Simulation summary

formula  space group  method  result
K$_{2}$Zn$_{3}$SiAs$_{4}$  No. 21  HSE06 with spin-orbit coupling where it matters, at 300 K  m*$_{DOS}$,e (HSE06) 0.34 mₑ
ordered AgIn$_{0.5}$Al$_{0.5}$Se$_{2}$  No. 82  AMSET without the carriers' screening of phonons (r²SCAN's bands fitted to HSE06's, with spin-orbit coupling)  μ$_{p}$ at 900 K from AMSET 3 cm² V⁻¹ s⁻¹; maximum p-type power factor at 900 K from AMSET 9.4 μW/(cm K²); thermoelectric power from AMSET for 10¹⁹ holes/cm³ at 900 K 536 uV/K; maximum p-type thermoelectric figure of merit at 900 K (assumed κ$_{L}$) 0.60; μ$_{h}$ (AMSET, 900 K, second-best axis) 3 cm² V⁻¹ s⁻¹; 1/τ$_{POP}$ (holes, pure crystal, 900 K) 316.5 per ps